DFT results

Task: estimate the r2SCAN result for Cr4Ni3PdAs4 in Pm.
Answer: net magnetization 1.03 μ_B/atom

Q: What does r²SCAN+rVV10 give for Cs3(SeO4)F in P-43m, No. 215?
A: The net magnetization is 0.00 μ_B/atom.

Task: estimate the r2SCAN result for Ti3Co2H2 in I4/mmm.
Answer: net magnetization 0.27 μ_B/atom

Q: What does r2SCAN give for intermetallic BaSr2Bi2 in P-3m1, No. 164?
A: The net magnetization is 0.00 μ_B/atom.

Task: estimate the PBE result for neodymium rhenium boride (NdReB2) in Pnma, No. 62 (remark: 4f moments left out).
Answer: net magnetization 0.00 μ_B/atom

Q: What does r²SCANh give for Ba2PbTiO6 in P4mm?
A: The net magnetization is 0.00 μ_B/atom.

Task: estimate the r2SCAN result for La2O2(CN2) in Fmmm.
Answer: net magnetization 0.00 μ_B/atom

Task: estimate the r2SCAN result for rubidium barium fluoride (RbBa2F5) in C2/c, No. 15.
Answer: net magnetization 0.00 μ_B/atom

Q: What does r²SCAN+rVV10 give for cesium arsenide (Cs2As3) in Fmmm, No. 69?
A: The net magnetization is 0.00 μ_B/atom.

Q: What does r²SCAN+D4 give for Sb2AsS2 in C2/m?
A: The net magnetization is 0.00 μ_B/atom.

Q: What does PBE give for intermetallic NdMgAg2 in Fm-3m, No. 225 (remark: 4f moments left out)?
A: The net magnetization is 0.00 μ_B/atom.

Task: estimate the r²SCAN+rVV10 result for KBS2 in C2/m, No. 12.
Answer: net magnetization 0.00 μ_B/atom